Compound & Space group & System & Theory & ⟨d$_{NN}$⟩ [Å] & Vertical distance between the film's topmost and bottommost nuclei [Å] & Shortest interatomic distance [Å] \\
\hline
Ba7GaBi2O2 & I4/mmm & (100) surface, 7.9 Å film & r²SCAN & 2.955 & 5.732 & 2.591 \\
VS(110) & Pnma & 8.3 Å thick film & r²SCAN & 2.277 & 8.358 & 2.215 \\